- TiW3Te6S2, freestanding sheet: SevenNet-l3i5 (machine-learned potential) mixing energy relative to isostructural W2Te3S and Ti2Te3S sheets 28.97 meV atom⁻¹
- cubic SnTe: DFT-r2SCAN unit-cell parameter a 6.374 angstrom; vs measured: a = 6.309 Å (X-ray powder diffraction)
- orthorhombic HfZrSn2S8 [C222, orthorhombic]: DFT-r2SCAN cell volume per atom 25.6 Å³ per atom
- Ti4HgPbC2 [P-6m2]: PET-OMAD-S (machine-learned potential) (remark: without LO-TO splitting) maximum zone-center phonon frequency (no LO-TO splitting) 630 1/cm
- CoMnP2, (010) film, about 10 Å thick (on the ordered crystal's own axes), with Sb for the outermost P: DFT-PBEsol mean NN distance 2.291 angstrom, vertical distance between the top and bottom atoms 10.85 angstrom, substituent–host NN distance in the slab 2.592 angstrom
- orthorhombic Hf2TiGeO8 [Pmmm, orthorhombic]: HSE03 theoretical energy band gap 3.00 eV
- monoclinic ZrTiGe2Si2 (100) [C2, monoclinic], 4.4 Å film: DFT-PBE surface formation energy 1.26 J/m2
- trigonal TaVC (11-20) [P3m1, trigonal], 4.5 Å film: DFT-r2SCAN (remark: doubtful: it includes the strain energy of another functional's geometry) surface formation energy 3.47 J/m2
- monoclinic Ge5Si [Cm, monoclinic], neutral V(Si) defect, 30-atom cell: DFT (LDA) total spin magnetic moment of the cell 0.000 Bohr magnetons, largest atomic spin magnetic moment 0.000 Bohr magnetons
- hexagonal TaW2N3 [P-6m2, hexagonal]: DFT (LDA) density of states within about 0.4 eV of the Fermi energy 0.450 states/eV per atom
- cubic Co3NiSi8 [Pm-3m, cubic], neutral V(Co) defect, 24-atom cell, from the pure elements: DFT-PBE defect formation enthalpy ΔH_f 2.81 eV
- 1T-CrTe2 [P-3m1]: DFT (LDA) density of states within about 0.2 eV of the Fermi energy 0.508 states/eV per atom, average v_F 5.173 10⁵ m/s, near-E_F spin polarization 48.86 %, largest atomic spin magnetic moment 3.060 Bohr magnetons
- K4Br3Cl [Pm-3m]: HSE03 (remark: doubtful: it includes the strain energy of another functional's geometry) enthalpy of mixing ΔH_mix from the Fm-3m end members KCl and KBr 6.392 meV atom⁻¹
- cubic Na5C3N6 [Im-3m, cubic], O(C) defect, 1 in 6: optB86b-vdW (remark: doubtful: it includes the strain energy of another functional's geometry) ΔE_sub 3.05 eV
- monoclinic In2Si2O7 (110) [C2/m, monoclinic], 10.5 Å film: DFT-PBE surface formation energy 0.76 J/m2
- Ni2InSb [Pmn21]: PET-OMat-S (machine-learned potential) (remark: without LO-TO splitting) maximum zone-center phonon frequency (no LO-TO splitting) 221 1/cm
- MoS2, neutral S-on-Mo antisite in a sheet, under +1.5% of biaxial strain in its plane, 36-atom cell, S-rich: PW91 (remark: doubtful: it includes the strain energy of another functional's geometry) defect formation enthalpy ΔH_f 3.70 eV
- rhombohedral In4Te3 [R-3m, rhombohedral], neutral O(i) defect, 28-atom cell: DFT-PBEsol density of states within about 0.4 eV of the Fermi energy 0.402 states/eV per atom
- Sc2GaAl3N6 [C2/m], (100) surface, 4.5 Å film: MACE-MPA-0 (machine-learned potential) surface formation energy 2.40 J/m2
- wurtzite CdS (11-20), 4.1 Å film: DFT-PBE ionization potential (IP) 6.14 eV; vs measured: CdS (P63mc): ionisation energy 7.21 eV
- TiWO5 [Pmn21], (100) surface, 9.4 Å film: DFT-PBEsol surface formation energy 0.78 J/m2
- trigonal Ag5Pb2O6 [P-31m, trigonal], In(Pb) defect, 16.7% In: DFT-r2SCAN density of states within about 0.4 eV of the Fermi energy 0.078 states/eV per atom
- cubic SrPbNb2O6 [Fm-3m, cubic], Sb(Pb) defect, 1 in 4: DFT (LDA) (remark: doubtful: the cell's symmetry or starting geometry may have kept it from a lower structure) density of states within about 0.4 eV of the Fermi energy 0.358 states/eV per atom
- monoclinic Al5InP2As3Sb [Cm, monoclinic]: PET-MAD-S 1.6 (machine-learned potential) Hill shear modulus 36.70 GPa, Young's modulus E in the Hill approximation 92.59 GPa, highest Γ-point phonon frequency of the simulation cell 412.6 1/cm, enthalpy of mixing ΔH_mix from the Cm end members In6P2As3Sb and Al6P2As3Sb 17.07 meV atom⁻¹, ν_H 0.262, empirical Vickers hardness estimate 5.541 GPa
- V2FePd [P4/mmm], (110) surface, 3.8 Å film: DFT-PBE (remark: doubtful) density of states within about 0.2 eV of the Fermi energy 1.278 states/eV per atom
- Janus SnSSe, freestanding sheet, 2 layers: DFT (LDA) (remark: doubtful) electron affinity (EA) 5.41 eV
- B2 ScAg [Pm-3m], (110) surface, 4.9 Å film: r2SCAN+rVV10 vacuum work function 3.74 eV
- TiGeO4 [Cmmm]: DFT-HSE06 theoretical widest gap in the density of states around E_F 2.822 eV, theoretical HOMO-LUMO gap 2.822 eV
- 3C-SiC [F-43m], (110) surface, 4.6 Å film, hydrogen-capped: HSE06@PBE electron affinity (EA) 2.18 eV
- NiAs-type CrTe [P63/mmc], (10-10) surface, 10.5 Å film: DFT-r2SCAN (remark: doubtful: it includes the strain energy of another functional's geometry) surface formation energy 0.39 J/m2
- orthorhombic NiSi (110) [Pmmn, orthorhombic], 4.4 Å film: DFT-PBEsol vacuum work function 5.03 eV; vs measured: NiSi (Pnma): work function 4.82 eV
- rhombohedral ordered ZnS0.5Se0.5 [R3m, rhombohedral], As(Se) defect, 1 in 7: DFT-PBEsol unit-cell parameter a 3.865 angstrom, lattice parameter c 19.19 angstrom, ⟨d⟩ from the doped site to its 4 NNs 2.374 angstrom, volumetric strain based on volume per atom -0.150 %